First-principles data

DFT-PBEsol run on a-SiO2 (4.1 OH/nm²), band of the Si-O stretch of OH bonded to Si (mixed with the motion of the slab's own bonds; Si-O stretch of O bonded to Hf and Si; one mode per cell) at the reacting site before the step O-H* + (O)2HfCl2* → (O)3HfCl* + HCl (earlier: HfCl4 binds at O-H and loses Cl as HCl, then the grafted group loses Cl as HCl to another O-H), 1.5 nm² surface cell (remark: one small patch, and a learned potential made the glass) finished: ⟨d⟩ of the stretching bonds = 1.609 Å
DFT-PBEsol run on clean Si(001)-2×1, band of the antisymmetric Si-Cl stretch of Cl bonded to Si (one mode per cell) at the reacting site after the step SiH2Cl2(g) → SiHCl2* + H* (at the two atoms of one dimer (bare Si and bare Si)), 2.4 nm² cell (remark: the product may have lower forms) finished: ⟨d⟩ of the stretching bonds = 2.058 Å
DFT-PBEsol run on β-Si3N4(0001) (NH2: 6.0 nm⁻², NH: 6.0 nm⁻²), band of the symmetric N-H stretch of weakly hydrogen-bonded NH2 bonded to Si (one mode per cell) at the reacting site after the step N-H* + SiMe3Cl → N-SiMe3* + HCl, 1.5 nm² surface cell (remark: the product may have lower forms) finished: ⟨d⟩ of the stretching bonds = 1.022 Å